Computed values

Formula & Case & Method & Remark & one third of the trace of the 47Ti hyperfine tensor A, atom with the most spin, charge state 0 [MHz] \\
\hline
substitutional Ti on an Ga site near the amorphous Al$_{2}$O$_{3}$/amorphous InGa$_{3}$Zn$_{2}$O$_{8}$ interface & site in the amorphous InGa$_{3}$Zn$_{2}$O$_{8}$ film, 0.4 Å off interface 1, CN = 4 (O) & HSE & one site in one model; this method missed its lab check & -47.4 \\